Formula	Symmetry	Case	Functional	Remark	Result
Os₂Al₃	I4/mmm	free-standing [110] NW (diameter 1.18 nm), 35 atoms per repeat, as Al21Os14, 300 K, current along the wire	r2SCAN meta-GGA	not checked against measurements; partly reconstructed from the ideal cut; magnetic here, unlike the bulk, perhaps spuriously; its moments gain little, and may vanish with more k-points	ballistic conductance Gb 4.06 G₀; conductance per unit cross-section in the ballistic limit 0.289 ×10¹⁵ S/m²; ratio of ballistic conductance per cross-sectional area to that of the bulk 0.518; bulk-normalized conductivity (CRTA, same τ as bulk) 0.268; G↑/(G↑ + G↓) in the ballistic limit (↑ = majority spin) 58 %
a (101) superlattice of rutile TiO2 and GeO2	-	1 and 3 cation planes in turn, stress-free, space group P21/c, the ideal rutile cell's axes	DFT (PBEsol)	the same calculation in PBEsol on the r2SCAN+rVV10 structure missed its lab check	ion-clamped dielectric constant in the a direction 5.12; ε∞ along b 5.14; high-frequency dielectric constant along c 5.56
tantalum diboride (TaB₂)	P6/mmm	Ag diffusion via vacancies, on Ta's site, paired with a vacancy of Ta	RPBE on r2SCAN geometries	not checked against measurements; an upper bound; activation energies built on it missed their lab check	barrier to migration parallel to the (001) plane 5.45 eV; upper-bound activation energy for migration in three dimensions 7.50 eV; maximum saddle-point energy of the dopant-moving jumps, with the lowest dopant–vacancy pair as zero 0.27 eV
RhSi	Pnma	Sc migration by the vacancy mechanism, on Rh's site, paired with a vacancy of Rh, axes b < a < c	RPBE on r2SCAN geometries	not checked against measurements; an upper bound; activation energies built on it missed their lab check	migration barrier Em (∥ [010]) 2.80 eV; upper bound on the migration barrier within the (001) plane 2.81 eV; upper-bound activation energy for migration in three dimensions 3.23 eV; maximum saddle-point energy of the dopant-moving jumps, with the lowest dopant–vacancy pair as zero 1.50 eV
free-standing (-111) slab of monoclinic (P21/c) Hf₀.₅Zr₀.₅O₂ with 6 cation layers	-	Hf and Zr in alternate planes, bare, doped with 1 Mg for Hf and 1 O vacancy per 44 Å² cell, dopants in the outermost cation layer	one-shot HSE06 on r2SCAN+rVV10 orbitals and geometries	the same calculation in r2SCAN+rVV10 missed its lab check	energy of segregation from the centre of the film (negative if favourable) -1.622 eV per Mg
C adatom on Os(0001)	-	-	DFT (PBEsol)	not checked against measurements	adatom binding energy relative to the free atom (negative = bound) -8.261 eV
Pca2₁ Hf₀.₅Zr₀.₅O₂ with 3.12% Y on cation sites and 1.56% H on anion sites	-	stress-free, one quasi-random Zr16Hf15YO63H cell, lowest unconstrained path found for polarization reversal in 32 formula units	DFT-LDA	not checked against measurements; its saddle is one of uniform reversal	transition-state energy for polarization switching, relative to the initial polar state 49.2 meV per formula unit
polar orthorhombic (Pca21) Hf₀.₇₅Zr₀.₂₅O₂ with Gd on 6.25% of the cation sites and compensating vacancies on 1.56% of the O sites	-	stress-free, one quasi-random Hf23Zr7Gd2O63 cell, uniform polarization reversal with the polar and spacer layers swapping roles	DFT-LDA	the same calculation in r2SCAN+rVV10 missed its lab check; real films switch at far lower fields	intrinsic Ec from the steepest slope of the path (forward) 11.5 MV/cm; intrinsic Ec from the steepest slope of the path (backward) 8.7 MV/cm
a-InZnO (In:Zn = 5:1)	-	O atom (bonded to 3 In; to 4 In without the defect; 3.64 Å from the defect) at interstitial H (charge +1; as a hydroxyl; nearest metals Zn at 2.3 Å, In at 2.4 Å, In at 2.4 Å, In at 2.6 Å and In at 3.7 Å)	r2SCAN meta-GGA	such values missed their lab check; a learned potential made the glass	¹⁷O quadrupolar coupling constant C_Q 5.35 MHz; η (EFG) 0.43
interstitially incorporated O close to where the Al₂O₃ film meets the 4H-SiC(0001) substrate	-	5.0 Å into the 4H-SiC from interface 2, the C face, (000-1), of 4H-SiC against Al2O3, bonded to 1 C + 2 Si at charge +2, bonded to 3 Si at charge -2	r2SCAN meta-GGA	one site in one model; one charge is only metastable; the same calculation in HSE06 missed its lab check	(+2/+1) charge transition level above the VBM of 4H-SiC -0.52 eV; (+1/0) charge transition level above the VBM of 4H-SiC -0.21 eV
adsorbate-free 4H-SiC(11-20) surface	-	C atom (bonded to 2 C and N, and to C of the surface) of intact adsorbed aniline, coverage 0.93 per nm²	HSE06 ΔSCF on r2SCAN+rVV10 geometries	-	C 1s BE (vs. E_vac of the adsorbate-free surface, one-point calibration to experiment) 292.14 eV; C 1s chemical shift referenced to the substrate's own C 1s line 4.24 eV
diamond-cubic germanium	Fd-3m	defect pair of a substitutional As impurity and a substitutional Sb impurity, at the measured lattice, charge 0	r2SCAN meta-GGA	-	Ge Bader charge (mean of 3 atoms, 2.7 Å from defect centre) 0.09 e; Ge Bader charge (mean of 3 atoms, 3.8 Å from defect centre) -0.03 e; Ge Bader charge (mean of 3 atoms, 4.0 Å from defect centre) 0.01 e; Ge Bader charge (mean of 3 atoms, 4.3 Å from defect centre) 0.03 e; Ge Bader charge (mean of 3 atoms, 5.0 Å from defect centre) 0.01 e; Ge Bader charge (mean of 3 atoms, 6.4 Å from defect centre) -0.02 e
an O vacancy with added NH near the interface of HfO2/SiO2 on Si(001) (model 2)	-	0.0 Å into the Si from interface 1, the upper (001) face of Si against SiO2	r2SCAN meta-GGA	one site in one model; shallow levels aren't counted	charge state stable for all Fermi levels in the Si band gap 0.00 e
breaking of the Si-N bond of Si(OSiH₃)(NH₂)₂-NHSiH₃ by HF together with H₃PO₄ in water (silicon oxynitride cluster model)	-	3 further explicit waters, etchant at 1 mol/L, its parts already together, associative path	ωB97M-V/C-PCM//B3LYP-D4	this method missed its lab check	ΔG of adduct intermediate IM4 with respect to the separate reactants at 25 °C -90.9 kJ/mol; Gibbs free energy of the fifth transition state (Si–N bond cleavage) relative to the separated reactants at 25 °C -58.8 kJ/mol; Gibbs free energy of the product complex relative to the separated reactants at 25 °C -57.8 kJ/mol
polar orthorhombic (Pca21) ZrO₂ with La on 6.25% of the cation sites and compensating vacancies on 1.56% of the O sites	-	(111) film at -3% biaxial strain, one quasi-random Zr30La2O63 cell, uniform polarization reversal through the tetragonal structure	r2SCAN+rVV10	not checked against measurements; the tetragonal structure is distorted; the reversed state isn't stable	activation energy to reach the tetragonal phase 6.0 meV per formula unit
the reaction Al(CH3)3* → Al(CH3)2* + CH3* on Al/Co-terminated CoAl(110) precovered with 6.6 Cl per nm²	-	0.91 nm² cell	harmonic transition-state theory on r2SCAN+rVV10//rev-vdW-DF2	the same calculation in rev-vdW-DF2 missed its lab check on clean surfaces' barriers; the saddle has no imaginary mode on a rigid slab; the energy of spin polarization is rev-vdW-DF2's; the layer rearranges into a higher form than its reference, and a lower one may exist; the slab's lower magnetic state isn't used; DFT didn't follow the whole path	log10(k1/s⁻¹), forward step, T = 200 °C 9.1; log10(k1/s⁻¹), forward step, T = 300 °C 9.3; log10(k1/s⁻¹), forward step, T = 400 °C 9.5; log10 of the reverse rate constant in s⁻¹ at 300 °C, per site at unit coverages 4.6
AlN	F-43m	As on Al's site at the intrinsic stacking fault on (111), charge 0	r2SCAN (VASP)	-	arsenic Bader net charge at the nearest site to the fault plane 1.3 e; d_min(As–N) at the site closest to the fault plane 1.970 Å; As off-site displacement (site nearest the fault plane) 0.08 Å; Q_Bader(As), far from the fault 1.2 e; shortest nearest-neighbour distance d(As–N) at a site remote from the fault 2.021 Å; off-center displacement of As far from the fault 0.36 Å
hydroxylated monoclinic HfO₂(001) surface (7.6 bridging OH/nm²)	-	Hf atom (in C4H13HfN2O; bonded to 2 N and O, and to 3 O of the surface) of the adsorbed product of the step O-Hf(NMe2)3* + H2O → O-Hf(NMe2)2(OH)* + HNMe2 (earlier: Hf(NMe2)4 binds at O-H and loses NMe2 as HNMe2), coverage 0.95 per nm²	r2SCAN ΔSCF on r2SCAN+rVV10 geometries	its lab check passed, but had no case like this; its calibration, in a metal, may not carry over; the product may have lower forms; less sure for a transition metal in a compound	Hf 4f7/2 BE (vs. E_vac of the adsorbate-free surface, one-point calibration to experiment) 20.78 eV
equilibrium in water between reactants [MoO₂(C₂H₂O₄)(C₂O₄)(OH)]⁻ + C₂H₂O₄ and products [MoO₂(C₂HO₄)(C₂H₂O₄)(C₂O₄)]⁻ + H₂O	-	ligand, in any protonation state: oxalate	ωB97M-V/C-PCM//B3LYP-D4 with no outer waters	not checked against measurements, and ωB97M-V/SMD's mean absolute error on binding constants is 9.3 log units	log K at 25 °C -2.5
hydroxylated Al₂O₃(0001) of the α phase, with 15.3 bridging OH groups per nm²	-	reaction O-H* + TiBr4 → O-TiBr3* + HBr (first ligand exchange), 1.37 nm² cell	transition-state theory on rev-vdW-DF2//r2SCAN+rVV10	r2SCAN+rVV10 missed its lab check on barriers	log10 of the pseudo-first-order rate constant (s⁻¹) for reaction of a free site with the gas at 1 Torr and 300 °C 1.6; log10 of the pseudo-first-order rate constant (s⁻¹) for reaction of a free site with the gas at 1 Torr and 400 °C 1.5; log_10 k(100 °C) for barrier crossing by the adsorbed reactant (k in s⁻¹) 3.1; log_10 k(200 °C) for barrier crossing by the adsorbed reactant (k in s⁻¹) 5.3; log_10 k(300 °C) for barrier crossing by the adsorbed reactant (k in s⁻¹) 6.8; log_10 k(400 °C) for barrier crossing by the adsorbed reactant (k in s⁻¹) 7.8
tetragonal (P42/nmc) Hf0.5Zr0.5O2 with Sc on 12.5% of the cation sites and W on 6.25% of the cation sites	-	stress-free, one quasi-random Hf13Zr13Sc4W2O64 cell	DFT-LDA	not checked against measurements; the tetragonal cell is distorted, and is tetragonal only on average	shortest lattice parameter of the pseudocubic cell 5.010 Å; intermediate pseudo-cubic cell parameter 5.030 Å; longest pseudocubic axis 5.108 Å
gaseous GaMe(NH2)2	-	name: diamido(methyl)gallium	binary-encounter-Bethe (BEB) theory on G0W0 levels//ωB97X-D3(BJ)	not checked against measurements	electron ionization (EI) cross-section peak energy 77 eV
amorphous Al₃O₃N network	-	reaction Al-O + NH3 → Al-NH2 + H-O of one molecule with one Al-O bond, at one 1.98 Å bond picked for a low transition state, with the attacked Al bonded to 4 O and 1 N, and the leaving O to 3 Al at angles of 89° and 138° to the bond	r2SCAN on r2SCAN+rVV10 geometries	barely checked against measurements; a learned potential made the glass; other bonds change too; probably about 0.2 eV too low, to judge by coupled cluster on molecules; the search is unsure in glasses with a metal; the attacked bond doesn't fully break; a higher saddle may lie on the way	transition-state energy relative to the gas-phase molecule and pristine glass 1.28 eV
amorphous indium tin oxide (In:Sn = 9:1 in atomic ratio) with interstitial hydrogen	-	charge -1, with H bonded to In at 1.82 Å, In at 1.91 Å, and 2.66 Å from the nearest O	r2SCAN meta-GGA	a learned potential made the glass; this method's wavenumbers just missed their lab check	frequency of the highest harmonic H mode 1709 cm⁻¹; Bader charge on H -0.44 e